First-principles data

Formula & Symmetry & System & Functional & Remark & Result \\
\hline
amorphous mixed oxide of indium, gallium and zinc in the atomic proportions 10:1:1 & - & O atom (bonded to 3 In and 1 Zn; 3.85 Å from the defect) at an O vacancy holding one H (charge -1; as H on metal; the missing O was bonded to 4 In; nearest metals In at 1.7 Å, In at 1.9 Å, In at 2.2 Å, In at 3.1 Å and In at 3.7 Å) & HSE06 on r²SCAN geometries & such values missed their lab check; a learned potential made the glass; it may ionize in a larger cell; metals trap two of the electrons, and in HSE06 such forms are almost never as stable as charge +1 & quadrupole coupling C_Q of ¹⁷O -3.05 MHz \\
gas-phase dissociative ionization e⁻ + GeH3(NHMe) → GeH2(NHMe) + H⁺ + 2 e⁻ & - & - & r²SCAN-D4//ωB97X-D3(BJ) & not checked against measurements & thermochemical threshold energy at 0 K 16.83 eV \\
(431) twin boundary in θ-CuAl2 & - & - & r2SCAN & not checked against measurements & grain boundary energy 0.468 J/m²; excess volume per area -0.03 Å \\
amorphous mixed oxide of indium, gallium and zinc in the atomic proportions 2:1:1 & - & O atom (neighbours Zn at 1.87 Å (which has 4 O), In at 2.16 Å (6 O), In at 2.25 Å (5 O), In at 2.26 Å (5 O); 2.75 Å from the defect) at an O vacancy (charge +2; the missing O was bonded to 3 In and 1 Zn; nearest metals In at 2.2 Å, In at 2.2 Å, In at 2.4 Å, Zn at 2.9 Å and In at 3.6 Å), 1 eV broadening, energies calibrated against the measured ZnO peak & r²SCAN with a full core hole & such values missed their lab check; a learned potential made the glass; includes a lasting rearrangement of the glass & onset of the O K-edge absorption (where the cross-section reaches 0.25 Mb) 531.59 eV; centroid of the O K-edge absorption (over 528 to 548 eV) 538.55 eV; peak energy of the O K-edge absorption (1st of 4 peaks) 533.8 eV; peak energy of the O K-edge absorption (2nd of 4 peaks) 538.4 eV; peak energy of the O K-edge absorption (3rd of 4 peaks) 541.7 eV; peak energy of the O K-edge absorption (4th of 4 peaks) 543.6 eV \\
β-Ga$_2$O$_3$ & C2/m & C interstitial, μ$_{tot}$(q = +4) = 0 μB, μ$_{tot}$(q = +3) = 1 μB & HISS + one-dimensional multiphonon theory with HSE06 coupling & one charge is never the lowest (negative U); from an extrapolated curve; near or past the s-wave limit, so it only shows fast capture; such values missed their lab check badly, and real capture can be far faster & direct multiphonon capture cross-section at 300 K (electron capture at charge +4) 5.2e-12 cm² \\
Al$_2$O$_3$ in non-crystalline form & - & reaction Al-O + NH3 → Al-NH2 + H-O of one molecule with one Al-O bond, at one 1.75 Å bond picked for a low product, with the attacked Al bonded to 4 O, and the leaving O to 2 Al at an angle of 141° to the bond, before the molecule comes & r²SCAN+rVV10 & a learned potential made the glass & Bader charge of the attacked Al 2.49 e; Bader charge of the leaving O -1.64 e \\
amorphous InGaZnO4 & - & O atom (bonded to 2 In and 1 Ga; 2.79 Å from the defect) at interstitial H (charge +1; as a hydroxyl; nearest metals In at 2.3 Å, Ga at 2.4 Å, In at 2.5 Å, Ga at 2.6 Å and Ga at 2.9 Å) & r2SCAN & such values missed their lab check; a learned potential made the glass & quadrupole coupling C_Q of ¹⁷O 6.00 MHz; field-gradient asymmetry η 0.06 \\
gas-phase ion-pair formation e⁻ + HfCp(NMe2)3 → HfCp(NMe2)2⁺ + NMe2⁻ + e⁻ & - & - & r²SCAN-D4//ωB97X-D3(BJ) & not checked against measurements & thermochemical threshold energy at 0 K 8.52 eV \\
gas-phase reaction WO2F2 + NH3 → WO2F(NH2) + HF & - & - & CCSD(T)//PBE0-D3(BJ) & not checked against measurements; the barrier from the reactants' complex may be much higher & activation enthalpy at 298 K (one step, from separated reactants) 31.1 kJ/mol \\
CHCH(C)O adsorbed on the Ir (211) facet & - & - & rev-vdW-DF2 & - & shortest bond from adsorbate C to surface Ir 1.95 Å; shortest bond from adsorbate O to surface Ir 1.97 Å; longest C-C bond length within the adsorbate 1.54 Å; C-H bond length within the adsorbate 1.10 Å; C-O bond length within the adsorbate 1.41 Å \\
gas-phase I-loss channel [SiCl$_2$I$_2$]⁺ → [SiCl$_2$I]⁺ + I & - & - & ωB97M-V//ωB97X-D3(BJ) & not checked against measurements & dissociation energy at 0 K 1.05 eV \\
polar orthorhombic (Pca21) HfO$_2$ with Gd on 6.25% of the cation sites and compensating vacancies on 1.56% of the O sites & - & coherently strained (111) film, -3% biaxial, disorder represented by one Hf$_{30}$Gd$_2$O$_{63}$ quasirandom cell, single ferroelectric domain, 1-axis long, 3-axis parallel to the fluorite-referenced polarization & LDA & not checked against measurements & elastic constant C44 89 GPa; elastic constant C55 90 GPa; elastic constant C66 133 GPa \\
an adlayer of atomic H on Si-terminated CoSi2(111) & - & 1.12 nm² cell & r²SCAN+rVV10//rev-vdW-DF2 & not checked against measurements; lies above a mixture of thinner and denser layers in rev-vdW-DF2 & mean formation energy per adsorbate (8.1 per nm², against H2(g)) -0.44 eV \\
PtCl(CO)(ads) → Pt(CO)(ads) + Cl(ads) on Si-terminated PtSi(011) (axes b < a < c) & - & - & r²SCAN+rVV10//rev-vdW-DF2 & the same calculation in rev-vdW-DF2 missed its lab check & activation barrier from the adsorbed reactant 0.10 eV \\
bond scission in a free Hf(OH)$_4$ molecule to form Hf(OH)$_3$ and OH & - & - & B2GP-PLYP-D3(BJ)//ωB97X-D3(BJ) & not checked against measurements & bond dissociation energy at 0 K 5.66 eV \\
periclase (MgO) & - & Au on the Mg site, q = +1, S = 2/2, without phonon–carrier scattering, n$_{def}$ = 1×10²⁰ cm⁻³ & HSE06 (partly with r²SCAN force constants) + T-matrix and Boltzmann transport & the same calculation in r2SCAN missed its lab check on dopants that give free carriers; the defect's scattering is probably a little low; leaves out scattering by the defect's spin or reorientation & mean phonon-defect scattering rate (2 THz) 7.6 ns⁻¹; mean phonon-defect scattering rate (3 THz) 120 ns⁻¹; mean phonon-defect scattering rate (4 THz) 470 ns⁻¹; mean phonon-defect scattering rate (6 THz) 82 ns⁻¹; mean phonon-defect scattering rate (8 THz) 52 ns⁻¹; mean phonon-defect scattering rate (12 THz) 150 ns⁻¹ \\